| compound | case | method | remark | most-stable-site segregation energy, bulk RuAl same-site reference, negative when bound [eV] |
|---|---|---|---|---|
| interstitial C at the Σ7 (321)[-111] symmetric tilt grain boundary in CsCl-type RuAl | 1.0 solute atoms per nm² | RPBE | not checked against measurements | -1.15 |